[DFT-PBEsol] SnGaTi₄ (P-3m1), (2,2) superlattice: volume = 17 Å³ per atom
[PBE+D3(BJ)] 3R-MoSSe: lattice constant a = 3.217 Å, lattice constant c = 18.46 Å, density = 6.232 g/cm³, mean distance to the nearest neighbour = 2.444 Å, mean distance from S to its 3 nearest neighbours = 2.404 Å
[DFT-PBE] half-Heusler BiPtLa: formation energy = -1.0 eV per atom
[MACE-MPA-0+D3(BJ) (machine-learned potential)] Li2SrTaNbO7 (P4/mmm), 2 + 2 superlattice: formation energy = -2.9 eV per atom
[GLLB-SC] SnZrSSe₃ (P3m1), (1,1) superlattice: hole mass (harmonic mean over directions) = 0.584 m_e
[DFT (r2SCAN)] Si₃Ge₃Sn₂ (Pc), (2,2) superlattice: formation energy = 0.1 eV per atom
[hybrid DFT (HSE06)] HfZrO4 (Pc): calculated band gap = 5.4 eV
[DFT-PBE] RbNaLi2Se4 (P-6m2), 1 + 1 superlattice: mean electron effective mass = 0.58 electron masses